First-principles data

| crystal | space group | method | result |
|---|---|---|---|
| Np₃NaRb₂S₈ | Pc | r2SCAN+rVV10 | formation energy -1.65 eV per atom |
| MnZnAs₂O₇ | P2₁/c | r2SCAN+U | net magnetic moment 0.00 μB per atom |
| RhWB | Cmcm | r2SCAN | unscreened plasma energy of free electrons 5.07 eV; least unscreened plasma energy over polarisations 4.13 eV; plasmonic quality −ε1/ε2 at 633 nm 0.19; sunlight absorbed by an opaque piece 35 %; daylight through a 10 nm film 16 %; width of hyperbolic range 0.00 eV |
| IrGe₂ | C2/m | r2SCAN | colour CIELAB (L*) 74; colour CIELAB (a*) 0.00; colour CIELAB (b*) -2; colour CIELAB (C*) 2 |
| RuLaSi | P4/nmm | r2SCAN | resistivity times mean free path along worst axis 17.6 ×10⁻¹⁶ Ω m² |
| BiRhBa₄ | C2/c | r2SCAN | site moments (Rh) 0.06 μB |
| Mn₃MoV₂ | P4/mmm | r2SCAN | electrons per atom (filled shells, V 3d) 3.9; band centre from the Fermi level (filled shells, V 3d) -1.98 eV; electrons per atom (filled shells, Mo 4d) 5.4; band centre from the Fermi level (filled shells, Mo 4d) -2.54 eV; electrons per atom (filled shells, Mn 3d) 5.8; band centre from the Fermi level (filled shells, Mn 3d) -2.47 eV |
| WO(P2O7) | C2/m | r2SCAN+rVV10 | field gradient Vzz (W) -10.5 ×10²¹ V/m²; field gradient's asymmetry (W) 0.89 |
| xieite (Cr₂FeO₄) | - | r2SCAN+U | distance to the next valence band of its spin 0.00 eV |
| PbPuF6 | R-3m | r2SCAN+U | formation energy -3.32 eV per atom |
| Ba2MnSi2O7Cl | P4bm | r2SCAN+U | net magnetic moment 0.00 μB per atom |
| WNi4Rh | C2/m | r2SCAN | volume 11.9 Å³ per atom |